Compound, Space group, Method, Calculated min. direct gap [eV], lab value
BeB2, F-43m, HSE06, 1.74, -
β-bismuth trioxide, -, HSE06, 2.68, "band gap 2.58 eV (β, tetragonal)"